Calculated properties

[HSE06] MnRhPtSn (F-43m): magnetic moment per atom = 1.31 μ_B/atom
[r2SCAN+D3(BJ)] Mg2AlNO2 (Cmc21): enthalpy of formation = -2.44 eV per atom
[r2SCAN] BaSrAl4S4Se4 (C222): minimum optical phonon frequency ω_min at the Γ point (imaginary modes negative) = 39.87 1/cm, average ε_∞ = 4.441, isotropically averaged refractive index n(λ → ∞) = 2.107
[r2SCAN+SOC] TaV2N (C2/m): average DOS within approximately ±0.2 eV of the Fermi level = 0.504 states/eV per atom, Fermi velocity averaged over the Fermi surface = 3.380 10⁵ m/s
[r2SCAN] Rb2CaThO4 (P2/m), +2.4% biaxial strain in the (010) plane: static dielectric constant κ = 15.1
[N12] SrIn4Bi2 (C2/m): enthalpy of formation = -0.21 eV per atom
[optB86b-vdW] HfAuIn (F-43m): calculated band gap = 0.36 eV
[EAM (force field)] TiCu2 (P6/mmm): cell volume per atom = 14.0 Å³/atom